DFT results

Hf2 S6 Ti1 [C2/m] | HSE03 | computed smallest direct gap: 1.034 eV
boron nitride (BN) [P-6m2], atomically thin sheet, 1 monolayer | HSE06@PBE | ionization energy: 6.64 eV
Pb2 S1 Te1 [R-3m], (11-20) surface, film 8.7 angstroms in thickness | HSEsol | ionization energy: 5.13 eV
C2 Ti1 V1 [R-3m], neutral native carbon interstitial (C$_{\mathrm{i}}$), periodic cell with 28 atoms | DFT-r2SCAN | largest shift of a host atom: 0.484 Å
Al3Sb2As [P3m1] | HSE06@PBE | computed smallest direct gap: 0.941 eV
4H-silver, (0001) surface, film 11.8 angstroms in thickness | EAM (force field) | surface energy: 0.62 J/m2; vs observed: Ag (Fm-3m): mean surface energy 1.14 J/m² (crystal-vapour)
Al7 Ga1 Se4 Te4, atomically thin sheet | DFT-PBEsol (remark: doubtful: the cell and its end members may not have kept one structure) | energy of mixing from Ga2TeSe and Al2TeSe as such sheets: -9.634 meV/atom
Br1 Cl1 Li2 [P4/mmm], lead on the lithium site (Pb$_{\mathrm{Li}}$) (next to 2 Br and 4 Cl), 1 of 16 replaced | DFT-PBE | lattice constant a: 3.756 Å | lattice constant c: 6.240 Å | mean distance from the doped site to its 6 nearest neighbours: 3.145 Å | change in volume per atom: 15.58 %
F4 Mg1 Zn1 [Cmmm], aluminum on the zinc site (Al$_{\mathrm{Zn}}$), -2% biaxial strain in the (001) plane ({001} in the parent tetragonal cell), 1/4 doping | DFT-PBE | lattice constant a: 6.568 Å | lattice constant b: 6.591 Å | lattice constant c: 3.223 Å | mean distance from the doped site to its 6 nearest neighbours: 1.858 Å | change in volume per atom: 1.084 %
Cd2HfO4 [Pbam] | MACE-MPA-0 (machine-learned potential) | volume: 13.6 Å³/atom
Zr2CSn MAX phase [P63/mmc], N substituting for C, 1 in 8 | DFT-r2SCAN (remark: doubtful: it includes the strain energy of another functional's geometry) | substitution energy: -1.52 eV
Ge7 Si5 Sn2 [Imm2], neutral germanium antisite on the tin site (Ge$_{\mathrm{Sn}}$), periodic cell with 28 atoms | DFT-r2SCAN | mean outward shift of the defect site's first shell of neighbours: -0.135 Å | largest shift of a host atom: 0.160 Å